Simulation summary

- PdSe6Cl2 (P2_1/c, no. 14): r²SCAN+rVV10 lattice constant a 4.291 Å, lattice constant b 8.493 Å, lattice constant c 12.96 Å
- YSeF (P2_1/m, no. 11): RS-DDH calculated widest gap near the Fermi level 3.528 eV, calculated gap between filled and empty levels 3.528 eV
- Ru3IrO8 (R-3, no. 148): PBEsol energy of mixing from RuO2 and IrO2 in the Pa-3 structure -12.95 meV/atom
- NiTeO (P4/nmm, no. 129), N_O, 12.5% N: rev-vdW-DF2 density of states within about 0.4 eV of the Fermi level 0.734 states/eV per atom
- LaH2Cl (R-3m, no. 166), isolated sheet, 1 layer: TASK mean electron effective mass 1.70 m_e
- V3Cu (Cmmm), (100) surface, 9.2 Å film: optB88-vdW work function 4.04 eV
- LaKSiSe4 (P2_1, no. 4), V_Se× (site 2 of 4), 28-atom cell, from the pure elements: HSE06 formation energy 2.51 eV
- Zn2CdS2Te (P3m1, no. 156): r2SCAN calculated smallest direct gap 0.714 eV
- ZnPdNa2O4 (P2/m, no. 10): PBEsol shear modulus (Hill average) 57.58 GPa, Young's modulus (Hill average) 147.5 GPa, Poisson's ratio (Hill average) 0.281, longitudinal speed of sound in a polycrystal 5.923 km/s, transverse speed of sound in a polycrystal 3.269 km/s, elastic Debye temperature 489.8 K
- Au2Pd2Mo (P-3m1, no. 164), V_Mo×, 35-atom cell: r2SCAN density of states within about 0.4 eV of the Fermi level 0.546 states/eV per atom
- AlAg3La (I4mm, no. 107): PBEsol bulk modulus 80 GPa
- TaTiCN (R3m, no. 160), B_i×, 28-atom cell: r2SCAN density of states within about 0.4 eV of the Fermi level 0.314 states/eV per atom
- FeTi2Si2 (C2/m), (010) surface, 3.7 Å film: LDA (remark: doubtful: it includes the strain energy of another functional's geometry) surface energy 2.66 J/m2
- GaCuSiSe4 (I-4, no. 82), Li_i×, 35-atom cell, from the pure elements: PBEsol formation energy -0.22 eV
- ordered Sr0.5Ca0.5Ru2Ga5 (C2/m, no. 12): r2SCAN volume 18.2 Å³/atom
- CuBaSi (P2_13, no. 198), Si_Cu×, 24-atom cell: rev-vdW-DF2 density of states within about 0.4 eV of the Fermi level 0.533 states/eV per atom